Computed values

r2SCAN meta-GGA predicts that Ga2RhLa2 in C2/m, monoclinic has a Rh–Ga nearest-neighbor distance of 2.53 Å, a La–Rh nearest-neighbor distance of 3.02 Å and a La–Ga nearest-neighbor distance of 3.07 Å.
r²SCAN+U+rVV10 predicts that MnBaBr6 in C2/c, monoclinic has a Mn–Br nearest-neighbor distance of 2.47 Å and a Ba–Br nearest-neighbor distance of 3.29 Å.
r²SCAN+rVV10 gives SnTiCl6 in C2/m, monoclinic a Ti–Cl nearest-neighbor distance of 2.34 Å and a Sn–Cl nearest-neighbor distance of 2.77 Å.
r²SCAN+U+rVV10 predicts that Mn3TlCs4Br12 in Im-3m, cubic has a Mn–Br nearest-neighbor distance of 2.57 Å, a Tl–Br nearest-neighbor distance of 2.90 Å and a Cs–Br nearest-neighbor distance of 3.87 Å.
r2SCAN meta-GGA gives Nb2RaFr2O7 in C2/m, monoclinic a Nb–O nearest-neighbor distance of 1.83 Å, a Ra–O nearest-neighbor distance of 2.89 Å and a Fr–O nearest-neighbor distance of 2.95 Å.
r2SCAN meta-GGA predicts that IrWP in Pnma, orthorhombic has an Ir–P nearest-neighbor distance of 2.25 Å and a W–P nearest-neighbor distance of 2.29 Å.
r2SCAN meta-GGA predicts that Mg2AlSn in P21/m has an Al–Sn nearest-neighbor distance of 2.76 Å, a Mg–Al nearest-neighbor distance of 2.80 Å and a Mg–Sn nearest-neighbor distance of 2.87 Å.
r²SCAN+rVV10 predicts that C11H12ClN3S2 in P-1, triclinic has a H–N nearest-neighbor distance of 1.03 Å, a C–H nearest-neighbor distance of 1.08 Å, a C–N nearest-neighbor distance of 1.34 Å, a shortest C–C distance of 1.35 Å, a C–S nearest-neighbor distance of 1.66 Å and a H–Cl nearest-neighbor distance of 2.05 Å.
r2SCAN meta-GGA predicts that CaCF in C2/m has a shortest C–C distance of 1.25 Å and a Ca–F nearest-neighbor distance of 2.35 Å.
r2SCAN meta-GGA gives MgNi2In2 in P21/m a Ni–In nearest-neighbor distance of 2.51 Å and a Mg–Ni nearest-neighbor distance of 2.61 Å.
r2SCAN meta-GGA gives FeMnSb in F-43m, cubic a Fe–Sb nearest-neighbor distance of 2.60 Å and a Mn–Fe nearest-neighbor distance of 2.60 Å.
r2SCAN meta-GGA gives Mo5Nb in Cmmm, orthorhombic a shortest Mo–Mo distance of 2.73 Å and a Nb–Mo nearest-neighbor distance of 2.76 Å.
r2SCAN meta-GGA predicts that Ru5Mg2SiP2 in P4/mbm, tetragonal has a Ru–P nearest-neighbor distance of 2.28 Å, a Ru–Si nearest-neighbor distance of 2.55 Å and a Mg–P nearest-neighbor distance of 2.68 Å.
r2SCAN meta-GGA predicts that Cu6Y2LaBa3O14 in Fmm2, orthorhombic has a Cu–O nearest-neighbor distance of 1.84 Å, an Y–O nearest-neighbor distance of 2.28 Å, a La–O nearest-neighbor distance of 2.55 Å and a Ba–O nearest-neighbor distance of 2.73 Å.
r2SCAN meta-GGA predicts that CoFe3La2 in R-3m, rhombohedral has a shortest Fe–Fe distance of 2.65 Å, a Fe–Co nearest-neighbor distance of 2.67 Å and a La–Co nearest-neighbor distance of 3.11 Å.
r2SCAN meta-GGA gives Sc4GaCSb in Cmcm a Sc–C nearest-neighbor distance of 2.20 Å, a Sc–Ga nearest-neighbor distance of 2.93 Å and a Sc–Sb nearest-neighbor distance of 2.94 Å.